First-principles data

1. the gas-phase oxidative addition RhCp(CO) + CH3CH2I → Rh(C2H5)CpI(CO): ωB97X-D3(BJ) Hirshfeld charge on Rh in the product 0.34 e
2. the gas-phase reaction SiMe3(OMe) + HF → SiMe2F(OMe) + CH4: PBE0-D3(BJ) ΔH_298K for the reaction -151.1 kJ/mol, reaction entropy at a temperature of 298 K and a pressure of 1 bar 2 J/(mol K)
3. ZnInGaO4 in R3m, interstitial P: DD-RSH-CAM (remark: this charge state isn't settled) closest phosphorus–oxygen distance, charge state +5 1.52 Å, closest phosphorus–oxygen distance, charge state +3 1.61 Å, closest phosphorus–oxygen distance, charge state +1 1.63 Å
4. an O vacancy in amorphous In-Ga-Zn oxide (In:Ga:Zn = 1:1:4), mean over samples: HSE06 + transition-state theory with r2SCAN prefactors (remark: a learned potential made the glass; not checked against measurements) log₁₀(D / cm² s⁻¹) in charge state +2 at 100 °C -21.8, log₁₀(D / cm² s⁻¹) in charge state +2 at 200 °C -17.4, log₁₀(D / cm² s⁻¹) in charge state +2 at 300 °C -14.5, log₁₀(D / cm² s⁻¹) in charge state +2 at 400 °C -12.5